Calculated properties

A Si_Hf-Al_Hf pair in HfO2 (hafnium oxide) in Pca2_1 (charge 0, spin 1/2, about C1 symmetry, nucleus: O with 1 Si at 1.67 Å and 2 Hf at 2.22 to 2.33 Å, 2.67 Å from the atom with the most spin) was studied in DD-PBE0 on HSE06 geometries (remark: a lower, rearranged state exists; the electron may be partly the host's own; the sign means little, as η is near 1), where its e²qQ/h for ¹⁷O equals 4.44 MHz.
A Zr_La-Al_La pair in hexagonal lanthanum oxide in P-3m1 (charge 0, spin 1/2, about Cs symmetry, nucleus: O with 1 Zr at 2.05 Å and 3 La at 2.40 to 2.46 Å, 2.05 Å from the atom with the most spin, mean of 2 alike) was studied in r2SCAN on HSE06 geometries (remark: this charge is never the stable one), where its e²qQ/h for ¹⁷O equals -0.54 MHz and its net unpaired spin inside the atomic Voronoi polyhedron equals 0.060 electrons.
Fe on Hf's site in HfSiO4 in I41/amd (charge -2, spin 2, about D2d symmetry, nucleus: O with 1 Si at 1.60 Å and 1 Hf at 2.03 Å, 2.39 Å from the atom with the most spin, mean of 4 alike) was studied in r2SCAN on HSE06 geometries, where its e²qQ/h for ¹⁷O equals -3.14 MHz and its net unpaired spin inside the atomic Voronoi polyhedron equals 0.031 electrons.
A V_O-Mg_Al pair in theta-alumina in C2/m (charge 0, spin 1/2, on the O site with 3 Al at a mean 1.83 Å and the Al site with 6 O at a mean 1.93 Å, about C1 symmetry, nucleus: O with 4 Al at 1.78 to 1.99 Å, 1.78 Å from the atom with the most spin) was studied in r2SCAN on HSE06 geometries (remark: this charge is never the stable one), where its e²qQ/h for ¹⁷O equals -1.04 MHz and its net unpaired spin inside the atomic Voronoi polyhedron equals 0.019 electrons.
Within DD-PBE0 on HSE06 geometries, a Sr_Zr-C_O pair in monoclinic zirconia (charge -1, spin 1/2, on the O site with 3 Zr at a mean 2.09 Å, about C1 symmetry, nucleus: O with 3 Zr at 2.04 to 2.16 Å, 2.73 Å from the atom with the most spin) (remark: the sign means little, as η is near 1) is found to have an e²qQ/h for ¹⁷O of 0.50 MHz.
Within r2SCAN on HSE06 geometries, W on Hf's site next to a vacancy of Hf in HfZrO4 in Pc (polar orthorhombic phase, Hf and Zr in alternate (001) planes, charge -1, spin 1/2, about C1 symmetry, nucleus: O with 1 Hf at 2.12 Å, 1 Zr at 2.15 Å and 1 O at 2.23 Å, with the most spin) (remark: this charge is never the stable one) is found to have an e²qQ/h for ¹⁷O of -13.2 MHz and a net unpaired spin inside the atomic Voronoi polyhedron of 0.797 electrons.
Within PBEsol on HSE06 geometries, the point defect Tc_Ti in rutile titanium dioxide (charge +1, spin 1, about C2 symmetry, nucleus: O with 2 Ti at 1.95 to 1.96 Å and 1 Tc at 1.99 Å, 1.99 Å from the atom with the most spin, mean of 2 alike) (remark: the sign means little, as η is near 1) is found to have an e²qQ/h for ¹⁷O of -2.51 MHz.
The point defect C_O in rutile tin dioxide (charge +3, spin 1/2, about C1 symmetry, nucleus: O with 3 Sn at 2.03 to 2.12 Å, 2.75 Å from the atom with the most spin) was studied in r2SCAN on HSE06 geometries (remark: this charge is never the stable one; a lower, rearranged state exists), where its e²qQ/h for ¹⁷O equals 6.19 MHz and its net unpaired spin inside the atomic Voronoi polyhedron equals 0.058 electrons.
Within r2SCAN on HSE06 geometries, the point defect Au_Mg in MgO (magnesium oxide) (charge +1, spin 1, about Oh symmetry, nucleus: O with 5 Mg at 2.09 to 2.14 Å and 1 Au at 2.17 Å, 2.17 Å from the atom with the most spin, mean of 6 alike) is found to have an e²qQ/h for ¹⁷O of -4.85 MHz and a net unpaired spin inside the atomic Voronoi polyhedron of 0.170 electrons.
Within r2SCAN on HSE06 geometries, Al on Y's site next to interstitial H in cubic Y2O3 in Ia-3 (charge 0, spin 1/2, on the Y site with 6 O at a mean 2.28 Å, about C1 symmetry, nucleus: O with 4 Y at 2.25 to 2.29 Å, 2.59 Å from the atom with the most spin) (remark: this charge is never the stable one) is found to have an e²qQ/h for ¹⁷O of -0.87 MHz and a net unpaired spin inside the atomic Voronoi polyhedron of 0.040 electrons.
Al on Ga's site next to Fe on Ga's site in β-Ga2O3 in C2/m (charge +1, spin 2, on the Ga site with 6 O at a mean 2.00 Å and the Ga site with 6 O at a mean 2.00 Å, about C1 symmetry, nucleus: O with 2 Ga at 1.84 to 1.94 Å and 1 Fe at 1.97 Å, 1.97 Å from the atom with the most spin) was studied in r2SCAN on HSE06 geometries (remark: the ground state is unsure), where its e²qQ/h for ¹⁷O equals 4.26 MHz and its net unpaired spin inside the atomic Voronoi polyhedron equals 0.202 electrons.
Within r2SCAN on HSE06 geometries, F on O's site next to a vacancy of O in rutile GeO2 in P42/mnm (charge 0, spin 1/2, about C2v symmetry, nucleus: O with 3 Ge at 1.87 to 1.92 Å, 4.44 Å from the atom with the most spin, mean of 2 alike) is found to have an e²qQ/h for ¹⁷O of 7.73 MHz and a net unpaired spin inside the atomic Voronoi polyhedron of 0.004 electrons.
Within DD-PBE0 on HSE06 geometries, a P_Si-N_O pair in zircon-type ZrSiO4 (charge +1, spin 1/2, about Cs symmetry, nucleus: O with 1 Si at 1.63 Å and 2 Zr at 2.12 to 2.32 Å, 2.82 Å from the atom with the most spin, mean of 2 alike) (remark: the sign means little, as η is near 1) is found to have an e²qQ/h for ¹⁷O of -2.75 MHz.
Within r2SCAN on HSE06 geometries, the point defect Mo_Ti in tetragonal strontium titanate in I4/mcm (charge +1, spin 1/2, about C1 symmetry, nucleus: O with 1 Mo at 1.86 Å, 1 Ti at 2.14 Å and 2 Sr at 2.69 to 2.73 Å, 1.86 Å from the atom with the most spin) (remark: some of the distortion may be the host's own) is found to have an e²qQ/h for ¹⁷O of 0.56 MHz and a net unpaired spin inside the atomic Voronoi polyhedron of -0.016 electrons.
Within r2SCAN on HSE06 geometries, a Hf_Si-Hf_Si pair in α-quartz silica in P3_221 (charge +1, spin 1/2, about C1 symmetry, nucleus: O with 2 Hf at 2.08 to 2.14 Å, with the most spin) is found to have an e²qQ/h for ¹⁷O of -13.8 MHz and a net unpaired spin inside the atomic Voronoi polyhedron of 0.817 electrons.